Calculated properties

CaS2C2O6Br6 (R-3)
functional: HSE06+D3(BJ)
calculated electronic band gap: 4.50 eV

BaCaPb4 (Pnma), +4.5% biaxial strain in the (010) plane
functional: HSE06
calculated electronic band gap: 0.00 eV

YNiPb (P6_3/mmc, No. 194)
functional: rev-vdW-DF2
calculated electronic band gap: 0.00 eV

La2Fe2CoPtB4 (C222)
functional: r2SCAN+SOC
calculated electronic band gap: 0.00 eV

Fe5Co6Ga (Cmmm, No. 65), +1.5% [001]/[010] shear strain
functional: r²SCAN
calculated electronic band gap: 0.00 eV

CdZn4O5 (I4/mmm), -1% biaxial strain in the (001) plane
functional: HSE06
calculated electronic band gap: 1.29 eV

LiAlC (P6_3/mmc, No. 194)
functional: GW (G0W0 from PBE)
calculated electronic band gap: 2.54 eV

A15 triniobium aluminide, -0.5% [001] uniaxial strain
functional: r2SCAN+SOC
calculated electronic band gap: 0.00 eV
experiment: unstrained Nb3Al (Pm-3n): band gap = 0 eV (a metal, no gap)

SrFeCr2O8 (P-3m1, No. 164), ε = +2% along [11-20], all other strain components zero
functional: HSE12s
calculated electronic band gap: 0.00 eV

In5As2P2Sb (P1), P1 order with 44% unlike pairs
functional: r2SCANh
calculated electronic band gap: 0.72 eV

Cs4Au2AsP (Amm2), -0.8% uniaxial strain along [100]
functional: HSE06
calculated electronic band gap: 1.44 eV

FeGa3 (iron trigallide) (P4_2/mnm, No. 136)
functional: ωB97X
calculated electronic band gap: 4.91 eV